Simulation summary

crystal	system	theory	remark	vibrational zero-point term in the forward activation barrier for ¹H [eV]	ZPE correction to the forward barrier (D) [eV]	ΔE_ZPE,rev (H) [eV]	zero-point energy correction to the reverse barrier for deuterium [eV]	ΔE_ZPE (reaction, H) [eV]	ΔE_ZPE (reaction, D) [eV]
N3≡Si• dangling bond near the Si3N4/GaN polar-face interfaces	1.0 Å into the amorphous Si3N4 from interface 2, the N face, (000-1), of GaN against Si3N4, total charge 0, reaction: Si-H + H′2 → Si-H′ + HH′	DFT-r2SCAN	one path at one site in one model; only H's modes are counted; not checked against measurements	-0.068	-0.048	-0.032	-0.023	-0.036	-0.025